Calculated properties

Within r²SCAN+rVV10, the (100) surface of MgHg3S4 (P-43m) is found to have a surface energy of 0.3 J/m².

The (111) surface of cubic ZrOS was studied in r²SCAN+rVV10, where its surface energy equals 1.1 J/m².

The (001) surface of MgCoGa2 (Cmcm, orthorhombic) (spin-restricted) was studied in DFT-r2SCAN, where its vacuum work function equals 4.3 eV.

Zr48GeSi15 (P1) was studied in DFT-r2SCAN, where its compression modulus equals 117 GPa.

Within HSE06, as a correction to r²SCAN+rVV10, the (010) surface of β-Ga2Se3 (Cc) is found to have an ionization potential from the HSE06 hybrid functional of 5.89 eV and an electron affinity (EA) from the HSE06 hybrid functional of 3.75 eV.

Within the study of a defect in HSE06 (with r²SCAN+rVV10's lattice and size correction), Cl on S's site in Bi2Se2S (Pnma) is found to have an EC − ED (HSE06) of 0.03 eV, a defect acceptor ionization energy EA − EV calculated with HSE06 of 1.56 eV and a depth of the deepest CTL from the closest band edge (HSE06 hybrid functional) of 0.03 eV.

Within DFT-HSE06, Pr2NbO4(AsO4) (I-4m2, tetragonal) (remark: 4f levels left out) is found to have a theoretical VBM–CBM gap of 6.0 eV.

Ti16C5N3 (R-3m, rhombohedral) was studied in DFT-r2SCAN, where its ρ_calc equals 4.63 g/cm³, its energy above the convex hull of competing phases equals 36 meV atom⁻¹, its atomisation energy per atom equals 6.29 eV/atom and its density of states at the Fermi level equals 0.51 per eV per atom.

Ga2SnTe (I-42d, tetragonal) was studied in HSE06+D3, where its theoretical direct gap Eg^dir equals 0.88 eV, its theoretical band gap in the presence of spin-orbit coupling equals 0.68 eV, its ρ_calc equals 5.58 g/cm³ and its energy above the convex hull of competing phases equals 46 meV atom⁻¹.

Within DFT-r2SCAN, perovskite ScRhO3 is found to have a ρ_calc of 6.27 g/cm³, an energy above the convex hull of competing phases of 22 meV atom⁻¹ and an atomisation energy per atom of 5.95 eV/atom.

The (100) surface of SrRhSi2 (P21/m, monoclinic) was studied in DFT-r2SCAN, where its surface energy equals 1.0 J/m².

Within DFT-HSE06, Sc4In2O9 (P-3c1) is found to have a theoretical VBM–CBM gap of 5.4 eV.